Simulation summary

Compound; Space group; Case; Functional; Remark; Result; expt.
m-Hf0.5Zr0.5O2 (P21/c); -; film constrained in plane to the (101) net of the polar phase, biaxially strained by -2%, own lowest-energy orientation, alloy modeled by one Hf16Zr16O64 SQS; r²SCAN; "not checked against measurements; the monoclinic phase is strongly distorted"; "minimum pseudocubic lattice parameter 4.950 Å; intermediate pseudocubic lattice parameter 5.206 Å; length of the longest pseudocubic cell edge 5.500 Å"; -
3C-carborundum; F-43m; substitutional barium impurity at the carbon site, charge state +4, free-carrier scattering neglected, defect concentration 1 × 10²⁰ cm⁻³; HSE06 (partly with r2SCAN force constants) + T-matrix and Boltzmann transport; "the same calculation in r2SCAN missed its lab check on dopants that give free carriers; from a small supercell, whose images affect the defect strongly"; κ_lat at 300 K with the defects modeled as pure mass disorder 188 W m⁻¹ K⁻¹; -
reaction H2O + Si(OH)2(NHSiH3)(CH2SiH3) → SiH3(NH2) + Si(OH)3(CH2SiH3) in aqueous solution; -; 1 M in pure H2O, no dissociation, no explicit solvent waters; r2SCAN-D4/SMD//B3LYP-D4; checked against only a few measurements; ΔG at 25 °C -40.1 kJ mol⁻¹; -
hydroxylated wurtzite ZnO(10-10), with 3.0 terminal OH, 3.0 bridging OH and 3.0 H2O per nm²; -; reaction O-H* + SiMe3(NMe2) → O-SiMe3* + HNMe2 (first ligand exchange), 1.34 nm² slab cell; rev-vdW-DF2//r2SCAN+rVV10; not checked against measurements; "adsorption energy before reaction (negative if bound) -0.67 eV; reaction energy from separated reactants to separated products -0.42 eV; best-site reaction energy including product desorption, from separated reactants to separated products (best of the sites found) -0.77 eV; reaction energy to the adsorbed product state, referenced to the separated reactants, before desorption -0.70 eV; energy needed to release the adsorbed product into the gas phase 0.28 eV"; -
gas-phase RhCl2Br fragmenting into RhCl2 and atomic bromine; -; -; ωB97M-V//ωB97X-D3(BJ); "not checked against measurements; a ground state's spin is unsure"; bond dissociation energy (BDE) at 0 K 1.42 eV; -
ruthenium metal (Ru); Fm-3m; substitutional Ni solute on the Ru site at a coherent (111) twin boundary; r²SCAN; this method missed its lab check; Δγ per 1% of sites (dilute random solution estimate) 4.7 mJ/m²; -
Pd2Si; P-62m; (10-10) surface, outer planes as cut: Pd2Si/Pd/Si/Pd at depths of 0.0/1.5/1.9/2.2 Å; rev-vdW-DF2; not checked against measurements; electron work function 4.87 eV; Pd2Si (P-62m): work function 5.1 eV (approximate mid-value of reported values)
clean MgO(100); -; reaction HfCl4 → HfCl3* + Cl* (dissociative adsorption), 1.41 nm² slab cell; r2SCAN+rVV10; -; zero-point energy correction to the adsorption energy before reaction 0.02 eV; -
tantalum disilicide (TaSi2); P6_222; vacancy-mediated zinc diffusion, on the Si sublattice, in a pair with one Si vacancy; RPBE on r2SCAN geometries; "not checked against measurements; activation energies built on it missed their lab check"; "migration barrier within the (001) plane 0.73 eV; upper bound on the barrier to 3D long-range migration, E_m 0.77 eV; peak energy of the highest impurity–vacancy exchange step, measured from the most strongly bound impurity–vacancy pair 0.73 eV"; -
bond cleavage in Si3H8* giving SiH3SiHSiH3* + H* on Si-terminated C54-TiSi2(111) after preadsorption of 10.3 Cl atoms nm⁻²; -; simulation cell of 1.36 nm² in the surface plane; optB88-vdW//rev-vdW-DF2; "not checked against measurements; the surface itself rearranges; the layer rearranges into a lower form than its reference; an adsorbed state may be short-lived; it may split as it lands; the layer rearranges into a higher form than its reference, and a lower one may exist; the layer has a lower arrangement that the search missed; may include a further rebuilding of the surface"; ΔE_r (each adsorbed species calculated separately) 0.13 eV; -
clean TiN(100); -; methanethiol adsorbed, lateral cell area: 1.16 nm²; r2SCAN+rVV10; -; "minimum S(molecule)–Ti(surface) distance 2.66 Å; sum of the Bader net atomic charges over the adsorbed molecule -0.01 e"; -
α-aluminium oxide; R-3c; pair made of hydrogen at an interstitial site and a substitutional zirconium impurity at the aluminum site, net charge 0 e; r²SCAN; such values missed their lab check; "O 1s ΔBE (initial state, defective minus perfect crystal, 3-atom average at 1.9 Å from the defect center) 0.18 eV; O 1s ΔBE (initial state, defective minus perfect crystal, 3-atom average at 2.7 Å from the defect center) -0.06 eV; O 1s ΔBE (initial state, defective minus perfect crystal, 3-atom average at 2.9 Å from the defect center) 0.11 eV; O 1s ΔBE (initial state, defective minus perfect crystal, 3-atom average at 3.1 Å from the defect center) 0.16 eV"; -